First-principles data

Task: estimate the r2SCAN meta-GGA result for La3Zn3Ge2 (space group Cmcm).
Answer: formation energy per atom -0.7 eV atom⁻¹

Task: estimate the r2SCAN meta-GGA result for CaMg2Pt2 (space group P4/mbm).
Answer: formation energy per atom -0.8 eV atom⁻¹

Q: What does r2SCAN meta-GGA give for La3NiGe2 (space group Pnma)?
A: The formation energy per atom is -0.8 eV atom⁻¹.

Task: estimate the r²SCAN+U result for rhombohedral K4CeHo3O8 (space group R-3m, no. 166).
Answer: formation energy per atom -3.1 eV atom⁻¹

As measured, CuAl2O4 (Fd-3m) has a formation enthalpy of -1823 kJ/mol, or -2.6984 eV/atom (298 K).
Task: estimate the r²SCAN+U result for tetragonal CuAl2O4 (space group I4_1/amd, no. 141).
Answer: formation energy per atom -2.6 eV atom⁻¹

Task: estimate the r²SCAN+rVV10 result for triclinic KCu2PdBr8 (space group P-1, no. 2).
Answer: formation energy per atom -0.6 eV atom⁻¹

Q: What does r2SCAN meta-GGA give for tetragonal Ta2WCu (space group P4/mmm, no. 123)?
A: The formation energy per atom is 0.0 eV atom⁻¹.

Q: What does r2SCAN meta-GGA give for tetragonal PrZn2Al2 (space group I4/mmm, no. 139)?
A: The formation energy per atom is -0.5 eV atom⁻¹.

Task: estimate the r²SCAN+U result for Li2NiP4O12 (space group Cc).
Answer: formation energy per atom -2.4 eV atom⁻¹

Task: estimate the r2SCAN meta-GGA result for monoclinic Sc7Mg5 (space group Cm, no. 8).
Answer: formation energy per atom 0.0 eV atom⁻¹

Q: What does r²SCAN+rVV10 give for orthorhombic Ba4Gd2Cd3S10 (space group Cmc2_1, no. 36)?
A: The formation energy per atom is -1.9 eV atom⁻¹.

Task: estimate the r²SCAN+rVV10 result for triclinic TlCu2HfBr8 (space group P-1, no. 2).
Answer: formation energy per atom -1.0 eV atom⁻¹

Task: estimate the r²SCAN+U+rVV10 result for trigonal RbYNiCl6 (space group P312, no. 149).
Answer: formation energy per atom -2.0 eV atom⁻¹

Task: estimate the r2SCAN meta-GGA result for orthorhombic CsTlCuF6 (space group Imma, no. 74).
Answer: formation energy per atom -2.2 eV atom⁻¹

Q: What does r2SCAN meta-GGA give for orthorhombic Ca3Ru (space group Pnma, no. 62)?
A: The formation energy per atom is 0.1 eV atom⁻¹.

Q: What does r²SCAN+rVV10 give for triclinic Al(C4O4)(OH)·3H2O (space group P-1, no. 2)?
A: The formation energy per atom is -1.2 eV atom⁻¹.

Task: estimate the r²SCAN+U result for monoclinic RbMnPO4 (space group P2_1, no. 4).
Answer: formation energy per atom -2.5 eV atom⁻¹

Task: estimate the r²SCAN+U result for orthorhombic Ba2MnO4 (space group Pnma, no. 62).
Answer: formation energy per atom -2.6 eV atom⁻¹

Task: estimate the r2SCAN meta-GGA result for tetragonal Ru2TiSn (space group P4/mmm, no. 123).
Answer: formation energy per atom -0.6 eV atom⁻¹

Task: estimate the r²SCAN+U result for trigonal Sr3Mn2FeO9 (space group P-3m1, no. 164).
Answer: formation energy per atom -2.4 eV atom⁻¹

Q: What does r2SCAN meta-GGA give for orthorhombic Ca2Ni2Rh (space group Immm, no. 71)?
A: The formation energy per atom is -0.2 eV atom⁻¹.

Q: What does r2SCAN meta-GGA give for rhombohedral V2Mn3CoGa2 (space group R3m, no. 160)?
A: The formation energy per atom is -0.2 eV atom⁻¹.

Task: estimate the r2SCAN meta-GGA result for monoclinic Sc4RuIn (space group C2/c, no. 15).
Answer: formation energy per atom -0.4 eV atom⁻¹

Task: estimate the r2SCAN meta-GGA result for cubic LuPu2O4 (space group Fd-3m, no. 227).
Answer: formation energy per atom -3.2 eV atom⁻¹

Task: estimate the r2SCAN meta-GGA result for hexagonal Nb5Ge3.
Answer: formation energy per atom -0.5 eV atom⁻¹

Task: estimate the r2SCAN meta-GGA result for cubic La2ZnGa (space group Fm-3m, no. 225).
Answer: formation energy per atom -0.5 eV atom⁻¹

Q: What does r²SCAN+rVV10 give for monoclinic Rb3CaCe2S6 (space group C2/m, no. 12)?
A: The formation energy per atom is -2.1 eV atom⁻¹.

Q: What does r2SCAN meta-GGA give for Y6AuSe5 (space group C2/m)?
A: The formation energy per atom is -1.9 eV atom⁻¹.

Q: What does r2SCAN meta-GGA give for orthorhombic Mg5Ni6Sn (space group Cmmm, no. 65)?
A: The formation energy per atom is -0.1 eV atom⁻¹.

Task: estimate the r2SCAN meta-GGA result for monoclinic Ca(BF4)F (space group C2/c, no. 15).
Answer: formation energy per atom -3.6 eV atom⁻¹

Task: estimate the r2SCAN meta-GGA result for RbCu2VS4 (space group Ama2).
Answer: formation energy per atom -1.0 eV atom⁻¹

Q: What does r2SCAN meta-GGA give for Ca4Pd2Ag5 (space group P2/m)?
A: The formation energy per atom is -0.4 eV atom⁻¹.